| compound | system | functional | remark | result |
|---|---|---|---|---|
| a-In–Ga–Zn–O with cation ratio In:Ga:Zn = 3:1:2 | nearest metal to an H on metal at an O vacancy holding one H (charge -1; with two electrons trapped on metals) | DFT (r2SCAN) | such values missed their lab check; a learned potential made the glass; most sites may ionize in a larger cell; most sites are probably less stable than at charge +1 | maximum magnitude of C_Q(⁷¹Ga) over 4 such Ga sites 27.1 MHz; 1σ scatter in the magnitude of C_Q(⁷¹Ga) over 4 sites occupied by Ga 2.9 MHz |
| low-density non-crystalline InGaZnO4 (mass density 4.75 g/cm³) | nearest metal to an H on metal at an O vacancy holding two H (charge 0) | DFT (r2SCAN) | such values missed their lab check; a learned potential made the glass; some sites include a lasting rearrangement of the glass | maximum magnitude of C_Q(⁷¹Ga) over 8 such Ga sites 37.7 MHz; 1σ scatter in the magnitude of C_Q(⁷¹Ga) over 8 sites occupied by Ga 10.9 MHz |
| gallium zinc oxide (amorphous, 1 Ga per 5 Zn) | nearest metal to an H on metal at an O vacancy holding two H (charge 0) | LAK on r²SCAN geometries | such values missed their lab check; a learned potential made the glass; most sites include a lasting rearrangement of the glass | maximum magnitude of C_Q(⁷¹Ga) over 6 such Ga sites 22.3 MHz; 1σ scatter in the magnitude of C_Q(⁷¹Ga) over 6 sites occupied by Ga 6.7 MHz |